compound & symmetry & case & theory & remark & result \\
\hline
ScNb3Zr2 & P-62m, hexagonal & - & PET-OMat-S (machine-learned potential) & - & formation energy 0.21 eV per atom \\
Na2YScTe4 & P2/m, monoclinic & - & rSCAN & - & calculated band gap 1.18 eV \\
LaIn & Imma, orthorhombic & - & PBEsol & - & electron-phonon coupling constant λ 0.316; electrons' mean free path at 300 K 8.441 nm \\
ScZrTi2As2 & I4mm, tetragonal & - & MACE-MPA-0 (machine-learned potential) & - & elastic constant C44 74.50 GPa; Poisson's ratio (Hill average) 0.278; longitudinal speed of sound in a polycrystal 6.272 km/s; transverse speed of sound in a polycrystal 3.480 km/s; elastic Debye temperature 443.5 K \\
ordered Ba0.375Sr0.625Pb2 & Pm, monoclinic & - & PBEsol & - & volume 33.6 Å³ per atom \\
LaIrGe & P-6m2, hexagonal & - & HSE06 & - & lowest optical phonon at the zone centre (negative if imaginary) 60.45 cm⁻¹ \\
CaCdBr2 & R-3m, rhombohedral & - & r²SCAN & - & formation energy -1.61 eV per atom \\
La2YScO6 & P-6m2, hexagonal & - & LDA & - & mean electron effective mass 0.53 electron masses \\
Zr4AgIn & P2/m & - & PBEsol & - & calculated band gap 0.00 eV \\
Cu3CdZn2S6 & P3m1, trigonal & - & HSE06 & - & density of states within about 0.4 eV of the Fermi level 0.379 states/eV per atom \\
LuTiSn & P4/nmm & - & PBEsol & - & volume 22.2 Å³ per atom \\
GaAlNP & Pmc21, orthorhombic & P = 6 GPa & LDA & - & calculated band gap 0.22 eV \\
HgAlPSe & R3m, rhombohedral & - & PBEsol & - & lowest optical phonon at the zone centre (negative if imaginary) 40.42 cm⁻¹; mean lattice thermal conductivity at 300 K 3.047 W/(m K); lattice thermal conductivity across the c axis at 300 K 3.609 W/(m K) \\
Ti2TaSb & P4/mmm, tetragonal & - & PBEsol & - & elastic Debye temperature 372.0 K \\
PdB4 & R-3m, rhombohedral & - & r²SCAN & - & volume 8.2 Å³ per atom \\
Zr3RuCd2 & P4/mmm, tetragonal & - & PET-OMat-S (machine-learned potential) & without LO-TO splitting & highest zone-center phonon frequency 215 cm⁻¹ \\